First-principles data

When InSbS3 (No. 8) is calculated with rVV10, the atomic volume is 24.4 A^3/atom.

When ordered In0.5Al0.5N (No. 160) is calculated with r²SCAN, the lattice parameter a is 3.302 Å and the c-axis lattice parameter is 32.88 Å.